Simulation summary

Within r2SCAN, Pt2CoNiGa3Al3 [Pm] is found to have a calculated VBM–CBM gap of 0.0 eV. Within PET-MAD-S 1.6 (machine-learned potential), Sn2GeSeTe2 [P3m1] is found to have a Voigt–Reuss–Hill shear modulus of 17.67 GPa, a VRH-averaged elastic modulus E of 43.52 GPa, a stiffness matrix element C11 of 66.11 GPa, a stiffness matrix element C12 of 15.96 GPa, a stiffness matrix element C13 of 19.95 GPa and a stiffness matrix element C33 of 25.22 GPa. The (010) surface of SnGeN2 [Ima2] (thickness t = 7.8 Å) was studied in PBE, where its E_vac − E_VBM equals 4.7 eV. Within r2SCAN, Al2YN3 [P-3m1] (remark: doubtful: it includes the strain energy of another functional's geometry) is found to have a formation energy per atom of -1.4 eV atom⁻¹.